*Rh(CH2CHCH2)3 → *Rh(CH2CHCH2)2(CH2CHCH) + *H on NH*-precovered Rh(111), 3.8 NH* nm⁻², surface cell area 1.57 nm² by harmonic transition-state theory on rev-vdW-DF2 (remark: this method missed its lab check on clean surfaces' barriers; any barrier to entering the layer is left out; may be too fast, as any rise to the separated fragments isn't counted) → decadic logarithm of the reactive sticking coefficient at 300 °C in the absence of blocking by the layer -1.2
diffusion of the Al vacancy in bulk CsCl-type RhAl by DFT-PBEsol (remark: not checked against measurements) → migration energy 2.15 eV
a-In–Ga–Zn–O with cation ratio In:Ga:Zn = 1:3:6, O atom (bonded to 1 In, 1 Ga and 1 Zn; 2.71 Å from the defect) at interstitial H (charge +1; as a hydroxyl; nearest metals Zn at 2.5 Å, In at 2.5 Å, Zn at 2.8 Å, In at 2.8 Å and Zn at 2.8 Å) by DFT-r2SCAN (remark: not checked against measurements; a learned potential made the glass; without the cell's charged background, about 0.2 eV higher per unit of positive charge; with the core hole its sign may differ) → initial-state O 1s core-level shift (CLS) from the mean O binding energy in the defect-free film -0.64 eV, ΔEB(O 1s, initial state) with respect to the same site in the defect-free cell -0.01 eV
gaseous Nb(OEt)3, name: triethoxoniobium by PBE0-D3(BJ)//ωB97X-D3(BJ) (remark: not checked against measurements) → ionisation energy (vertical) 5.47 eV, adiabatic ionisation potential (AIP) 5.38 eV
dried amorphous SiO2 surface with strained, exposed Si and a free OH density of 1.4 nm⁻², Co atom (in C7H5CoO2; bonded to 7 C, and to Si of the surface) of reacted CoCp(CO)2 (inserted into a surface Si-O bond), adsorbate coverage of 0.69 per nm² by HSE06 ΔSCF on r²SCAN+rVV10 geometries (remark: its lab check passed, but had no case like this; one small patch, and a learned potential made the glass; the surface is metastable, as it has a lower form; its calibration, in a metal, may not carry over; other products may be lower; less sure for a transition metal in a compound) → Co 2p3/2 binding energy (referenced to the vacuum level of the adsorbate-free surface, calibrated to one measured line) 787.22 eV
rutile TiO2 with 1 Al for Ti and 1 interstitial H in 8 formula units, lowest arrangement found, (001) film at +2% biaxial strain, space group P1, the ideal rutile cell's axes a ≤ b by DFT (LDA) (remark: not checked against measurements; undoped rutile TiO2 comes out much too soft; includes local shifts around the defects) → average polar displacement of Ti along a 0.051 Å, average Ti polar off-centering along b 0.004 Å, mean Ti polar displacement along the c axis 0.050 Å, ionic polarisation (point-charge model, formal valences) 12.1 μC/cm²
transition state of the gas-phase silylation Ti(N(CH3)2)3Cp + SiH4 → Ti(N(CH3)2)3(SiH3) + CpH, singlet pathway by ωB97X-D3(BJ) → bond-breaking Ti···C distance 2.44 Å, breaking-bond Ti-C MBO 0.73, bond-breaking H···Si distance 2.07 Å, breaking-bond H-Si MBO 0.27, incipient Ti–Si bond distance 2.69 Å, Mayer bond order of the forming Ti-Si bond 0.60
Si3N4 glass, reaction Si-N + H2S → Si-SH + H-N of one molecule with one Si-N bond, bond selected as typical, Si–N distance 1.74 Å, first shell of 4 N for the attacked Si and 3 Si for the leaving N, Si–N–Si angles involving the bond 109°, 130° by r²SCAN on r²SCAN+rVV10 geometries (remark: barely checked against measurements; a learned potential made the glass; other bonds change too; probably about 0.2 eV too low, to judge by coupled cluster on molecules; the attacked bond doesn't fully break) → energy of the activated complex relative to the free gas and the bare glass 5.00 eV
amorphous WO3 with 4.1 OH/nm² (model of the native oxide on W), reaction O-H* + Ru(PhEt)(Et-chd) → O-Ru(Et-chd)(PhEt·H)* (Ru(PhEt)(Et-chd) = (1-ethyl-1,4-cyclohexadiene)(ethylbenzene)ruthenium), 1.46 nm² supercell by r²SCAN+rVV10 (remark: not checked against measurements; one patch of a glass that a learned potential made; the path runs on past a lower product) → energy change of reaction from isolated reactants to adsorbed products -1.27 eV
bare (0001)-oriented cobalt surface, Cl atom (bonded to 3 Co of the surface) of reacted MoCl5 (split into Cl4Mo (on Co) and Cl (on Co)), adsorbate coverage of 1.19 per nm² by PBEsol ΔSCF on r²SCAN+rVV10 geometries (remark: its lab check passed, but had no case like this; other products may be lower) → BE(Cl 2p3/2) relative to the Fermi edge with single-line experimental calibration 198.59 eV
hexagonal GaN, B substitutional on Ga next to a F substitutional on N, charge +2, Cs symmetry, local vibrational mode: the highest of 9 by DFT-r2SCAN → vibrational frequency in the harmonic approximation 934 cm⁻¹, harmonic vibrational frequency with the defect's ¹¹B replaced by ¹⁰B 965 cm⁻¹
amorphous In-Ga-Zn oxide (In:Ga:Zn = 1:1:4), In atom (bonded to 5 O; 3.64 Å from the defect) at an O vacancy (charge +2; the missing O was bonded to 1 Ga and 3 Zn; nearest metals Zn at 1.8 Å, Zn at 2.3 Å, Zn at 2.3 Å, Ga at 2.3 Å and Ga at 3.2 Å) by DFT-r2SCAN (remark: not checked against measurements; a learned potential made the glass; includes a lasting rearrangement of the glass; without the cell's charged background, about 0.2 eV higher per unit of positive charge; with the core hole its sign may differ) → initial-state In 1s core-level shift (CLS) from the mean In binding energy in the defect-free film 0.06 eV, ΔEB(In 1s, initial state) with respect to the same site in the defect-free cell 0.41 eV